| Compound | Symmetry | Functional | Result |
|---|---|---|---|
| Sr6CrRu2O12 | C2/m | r²SCAN+U | Cr magnetic moment -2.25 μB; Ru magnetic moment 1.26 μB |
| MnTaTe2 | Cmce | r²SCAN+rVV10 | E_form -0.33 eV/atom |
| Ba4CaTa3O12 | Im-3m | r²SCAN | optical reflectivity R at 450 nm 12 %; optical reflectivity R at 550 nm 9 %; optical reflectivity R at 633 nm 7 %; optical reflectivity R at 650 nm 8 % |
| Ca5Ge2P6 | Pbam | r²SCAN | stiffness coefficient c44 19.5 GPa; stiffness coefficient c55 31.3 GPa; stiffness coefficient c66 34.0 GPa |